DFT results

At the HSE06 on r2SCAN geometries level, an O atom (bonded to 3 In and 1 Ga; 3.16 Å from the defect) at interstitial H (charge -1; as H on metal; nearest metals Ga at 1.6 Å, In at 2.2 Å, Zn at 2.5 Å, In at 3.4 Å and Ga at 3.5 Å) in amorphous In-Ga-Zn-O (In:Ga:Zn = 1:1:4) (remark: such values missed their lab check; a learned potential made the glass; usually not the lowest form at this charge; includes a lasting rearrangement of the glass) shows a nuclear quadrupole coupling constant C_Q of ¹⁷O of 2.11 MHz.

At the LAK on r2SCAN geometries level, an O atom (neighbours Ga at 1.88 Å (which has 4 O), Ga at 1.91 Å (6 O), Zn at 1.94 Å (4 O); 2.53 Å from the defect) at interstitial H (charge -1; as H on metal; nearest metals Ga at 1.5 Å, Ga at 2.0 Å, Ga at 3.2 Å, Zn at 3.3 Å and Ga at 3.6 Å) in amorphous Ga-Zn oxide (Ga:Zn = 5:1) (remark: such values missed their lab check; a learned potential made the glass; usually not the lowest form at this charge; includes a lasting rearrangement of the glass) shows a nuclear quadrupole coupling constant C_Q of ¹⁷O of 5.64 MHz and an EFG asymmetry parameter η of 0.33.